Compound & Space group & Case & Functional & Remark & Result & lab value \\
\hline
InAl5As3Sb3 & P3m1 & -1.5% biaxial strain in the (11-20) plane & HSE06 hybrid DFT & - & volume 26.5 Å³/atom & - \\
MgHg4Se3Te2 & R3m & - & PET-MAD-S 1.6 (machine-learned potential) & - & elastic constant C44 11.00 GPa; Poisson's ratio (Hill average) 0.359; longitudinal speed of sound in a polycrystal 2.936 km/s; transverse speed of sound in a polycrystal 1.375 km/s; elastic Debye temperature 146.0 K & - \\
rock-salt CsI & - & - & PET-OMAD-S (machine-learned potential) & - & shear modulus (Hill average) 3.77 GPa; Young's modulus (Hill average) 9.94 GPa; energy relative to the CsCl type structure 1.32 meV/atom; Poisson's ratio (Hill average) 0.320; longitudinal speed of sound in a polycrystal 1.914 km/s; transverse speed of sound in a polycrystal 0.985 km/s & CsI (CsCl type, Pm-3m): shear modulus = 7.28 GPa (295 K, Hill average of measured single-crystal constants, ultrasonic pulse), longitudinal speed of sound = 2.225 km/s (286 K, Hill average of single-crystal elastic constants, ultrasonic pulse), transverse speed of sound = 1.276 km/s (286 K, Hill average of single-crystal elastic constants, ultrasonic pulse); CsI (Pm-3m): Young's modulus = 18 GPa; CsI (cubic, Pm-3m): Poisson's ratio = 0.27 (polycrystal, 293 K) \\
Ga3Al5As4Bi4 & R3m & - & PET-OMAD-S (machine-learned potential) & metallic, and in good metals electrons carry most of the heat; the lattice part leaves out scattering by electrons, so may be too high & lowest optical phonon at the zone centre (negative if imaginary) 20.03 cm⁻¹; mean lattice thermal conductivity at 300 K 4.482 W/(m K); lattice thermal conductivity across the c axis at 300 K 5.356 W/(m K); lattice thermal conductivity along the c axis at 300 K 2.736 W/(m K); mean lattice thermal conductivity at 300 K with a single isotope of each element 4.499 W/(m K) & - \\